Calculated properties

formula, symmetry, method, remark, result, experiment
Y4N2S3, "C2/m, monoclinic", r2SCAN, -, "maximum phonon wavenumber 703 cm⁻¹; ωLO,max at Γ 703 cm⁻¹; arithmetic mean of the phonon frequencies 258 cm⁻¹; Debye temp. (from avg. phonon frequency) 494 K; largest phonon DOS gap 52 cm⁻¹; zero-point energy 47.9 meV/atom", -
AgAu2F12, "P-1, triclinic", r2SCAN+rVV10, -, "maximum phonon wavenumber 672 cm⁻¹; ωLO,max at Γ 671 cm⁻¹; arithmetic mean of the phonon frequencies 292 cm⁻¹; Debye temp. (from avg. phonon frequency) 560 K; largest phonon DOS gap 134 cm⁻¹; zero-point energy 54.3 meV/atom", -
RhAs2, "P21/c, monoclinic", r2SCAN, -, "maximum phonon wavenumber 298 cm⁻¹; ωLO,max at Γ 298 cm⁻¹; arithmetic mean of the phonon frequencies 202 cm⁻¹; Debye temp. (from avg. phonon frequency) 387 K; largest phonon DOS gap 0 cm⁻¹; zero-point energy 37.5 meV/atom", -
Ca3Ni2O7, Cmc21, r2SCAN+U, "may be too low, without LO-TO splitting", maximum phonon wavenumber 573 cm⁻¹, -
BaRu3O9, "P21/m, monoclinic", r2SCAN, "has imaginary modes; may be too low, without LO-TO splitting", maximum phonon wavenumber 727 cm⁻¹, -
ε-InSe, P-6m2, r2SCAN+rVV10, -, maximum phonon wavenumber 228 cm⁻¹; arithmetic mean of the phonon frequencies 131 cm⁻¹; Debye temp. (from avg. phonon frequency) 252 K; largest phonon DOS gap 37 cm⁻¹; zero-point energy 24.4 meV/atom; constant-volume specific heat capacity at 298 K 0.247 kJ/(kg K), InSe (hexagonal): Debye temperature = 190 K
CdCON2H4Cl2, P-1, r2SCAN+rVV10, -, "maximum phonon wavenumber 3635 cm⁻¹; ωLO,max at Γ 3635 cm⁻¹; arithmetic mean of the phonon frequencies 909 cm⁻¹; Debye temp. (from avg. phonon frequency) 1744 K; largest phonon DOS gap 1682 cm⁻¹; zero-point energy 169.1 meV/atom", -
HoCr6Ge6, "Amm2, orthorhombic", r2SCAN, -, maximum phonon wavenumber 327 cm⁻¹; arithmetic mean of the phonon frequencies 177 cm⁻¹; Debye temp. (from avg. phonon frequency) 340 K; largest phonon DOS gap 0 cm⁻¹; zero-point energy 33.0 meV/atom; constant-volume specific heat capacity at 298 K 0.332 kJ/(kg K), -
zincblende MnTe, -, r2SCAN+rVV10, -, maximum phonon wavenumber 218 cm⁻¹; arithmetic mean of the phonon frequencies 128 cm⁻¹; Debye temp. (from avg. phonon frequency) 245 K; largest phonon DOS gap 54 cm⁻¹; zero-point energy 23.7 meV/atom; constant-volume specific heat capacity at 298 K 0.263 kJ/(kg K), "MnTe (hexagonal, P63/mmc): Debye temperature = 160 K"
NiPt3Si4, "P21/m, monoclinic", r2SCAN, -, maximum phonon wavenumber 448 cm⁻¹; arithmetic mean of the phonon frequencies 216 cm⁻¹; Debye temp. (from avg. phonon frequency) 415 K; largest phonon DOS gap 7 cm⁻¹; zero-point energy 40.3 meV/atom; constant-volume specific heat capacity at 298 K 0.237 kJ/(kg K), -
Li2ThP2, "P-3m1, trigonal", r2SCAN, -, "maximum phonon wavenumber 429 cm⁻¹; ωLO,max at Γ 428 cm⁻¹; arithmetic mean of the phonon frequencies 242 cm⁻¹; Debye temp. (from avg. phonon frequency) 464 K; largest phonon DOS gap 31 cm⁻¹; zero-point energy 44.9 meV/atom", -
NiTeO4, "Imma, orthorhombic", r2SCAN+U, -, "maximum phonon wavenumber 749 cm⁻¹; ωLO,max at Γ 749 cm⁻¹; arithmetic mean of the phonon frequencies 389 cm⁻¹; Debye temp. (from avg. phonon frequency) 746 K; largest phonon DOS gap 41 cm⁻¹; zero-point energy 72.3 meV/atom", -